First-principles data

wurtzite Al$_{0.75}$Sc$_{0.25}$N with substitutional Be on 6.25% of cations, charge-compensated by N vacancies on 2.08% of the N sublattice, single-domain, fully relaxed Al$_{33}$Sc$_{12}$Be$_{3}$N$_{47}$ supercell, one special quasi-random structure; PBEsol (remark: the same calculation in r2SCAN+rVV10 missed its lab check); 33 component of the piezoelectric strain tensor d 16.9 pm/V; 31 component of the piezoelectric strain tensor d -6.3 pm/V; 15 component of the piezoelectric strain tensor d -3.0 pm/V; d$_{33}$,f of a substrate-clamped film along the c axis 9.97 pm/V
wurtzite Al0.75Sc0.25N with La on 4.17% of the cation sites, stress-free, one quasi-random Al34Sc12La2N48 cell, single domain; PBEsol (remark: the same calculation in r2SCAN+rVV10 missed its lab check); 33 component of the piezoelectric strain tensor d 16.5 pm/V; 31 component of the piezoelectric strain tensor d -6.4 pm/V; 15 component of the piezoelectric strain tensor d -4.4 pm/V; d$_{33}$,f of a substrate-clamped film along the c axis 9.63 pm/V
Al,Sc-codoped polar orthorhombic (Pca2_1) HfO$_{2}$ with Al on 6.25% and Sc on 6.25% of the cation sites and compensating vacancies on 3.12% of the O sites, stress-free, one Hf$_{28}$Al$_{2}$Sc$_{2}$O$_{62}$ SQS, monodomain, 1 = long axis, 3 = polarization direction with fluorite as the nonpolar reference; PBEsol (remark: not checked against measurements; uncertain, as one strain is very soft; functionals disagree widely); 33 component of the piezoelectric strain tensor d 10.0 pm/V
wz-ZnO with Mg on 25% of all cation sites, added plane by plane to adjacent (0001) layers, fully relaxed Zn$_{36}$Mg$_{12}$O$_{48}$ supercell, single-domain; LDA (remark: the same calculation in r2SCAN+rVV10 missed its lab check); 33 component of the piezoelectric strain tensor d 13.6 pm/V; 31 component of the piezoelectric strain tensor d -6.3 pm/V; 15 component of the piezoelectric strain tensor d -12.6 pm/V; d$_{33}$,f of a substrate-clamped film along the c axis 6.73 pm/V
wurtzite Al$_{0.67}$Sc$_{0.33}$N co-doped with Zn (8.33% of cation sites) and Ti (8.33% of cation sites), single-domain, fully relaxed Al$_{24}$Sc$_{16}$Ti$_{4}$Zn$_{4}$N$_{48}$ supercell, one special quasi-random structure; LDA (remark: the same calculation in r2SCAN+rVV10 missed its lab check; uncertain, as one strain is very soft; functionals disagree widely); 33 component of the piezoelectric strain tensor d 167.7 pm/V
Sc-substituted wurtzite AlN (16.7% cation-site substitution), single-domain, fully relaxed Al$_{40}$Sc$_{8}$N$_{48}$ supercell, one special quasi-random structure; HSE06; 33 component of the piezoelectric strain tensor d 10.7 pm/V; 31 component of the piezoelectric strain tensor d -4.1 pm/V; 15 component of the piezoelectric strain tensor d -2.5 pm/V; d$_{33}$,f of a substrate-clamped film along the c axis 7.11 pm/V
Hf$_{0.5}$Zr$_{0.5}$O$_{2}$ in the polar orthorhombic Pca2_1 structure doped with Si at 3.12% of cation sites and containing uncompensated O vacancies at 1.56% of O sites, stress-free, one Zr$_{16}$Hf$_{15}$SiO$_{63}$ SQS, monodomain, 1 = long axis, 3 = polarization direction with fluorite as the nonpolar reference; LDA (remark: not checked against measurements); 33 component of the piezoelectric strain tensor d -2.4 pm/V; 31 component of the piezoelectric strain tensor d -1.2 pm/V; 32 component of the piezoelectric strain tensor d -2.7 pm/V; 15 component of the piezoelectric strain tensor d -1.2 pm/V; 24 component of the piezoelectric strain tensor d 9.0 pm/V; d$_{33}$,f of a substrate-clamped film along the c axis -3.65 pm/V
La-substituted wurtzite Ga$_{0.75}$Sc$_{0.25}$N (2.08% cation-site substitution), single-domain, fully relaxed Ga$_{35}$Sc$_{12}$LaN$_{48}$ supercell, one special quasi-random structure; LDA (remark: the same calculation in r2SCAN+rVV10 missed its lab check); 33 component of the piezoelectric strain tensor d 10.4 pm/V; 31 component of the piezoelectric strain tensor d -4.2 pm/V; 15 component of the piezoelectric strain tensor d -4.5 pm/V; d$_{33}$,f of a substrate-clamped film along the c axis 6.40 pm/V